At the PET-MAD-S 1.6+D3(BJ) (machine-learned potential) level, ordered W0.5Mo0.5S2 (Cmm2) shows an average volume per atom of 18 Å³ per atom.
At the GGA-PBEsol level, a (110) film of Fe5O8 (about 10 Å thick, with Se for the outermost O) shows a magnetization M of 1.1 μB per atom.
At the DFT-LDA level, a W_Ge center (6-fold site) in spinel Ge3N4 (sublattice concentration 1/24) shows a theoretical largest gap near E_F of 1.646 eV and a theoretical E_LUMO − E_HOMO of 0.000 eV.
According to vdW-DF-C09, Y4CoIrPd (P2/m) has a D(E) averaged from about 0.4 eV below to about 0.4 eV above E_F of 0.599 states/eV per atom.
According to PET-MAD-S 1.6 (machine-learned potential), BaTiPt (P4/nmm) (remark: without LO-TO splitting) has an ω_max(Γ) of 264 1/cm.
At the AM05 level, a neutral Al_Co center in Hf3RhCo2Al3 (P31m) (supercell size: 27 atoms) shows a D(E) averaged from about 0.4 eV below to about 0.4 eV above E_F of 0.574 states/eV per atom.
At the HSE06 hybrid DFT level, a neutral Cd_Zn center in ordered Mg0.25Cd0.25Zn0.5O (P-42m) (supercell size: 32 atoms) shows a theoretical largest gap near E_F of 2.331 eV and a theoretical E_LUMO − E_HOMO of 2.331 eV.
At the rev-vdW-DF2 level, Ga2TeS4 (C2/m) shows an average volume per atom of 23 Å³ per atom.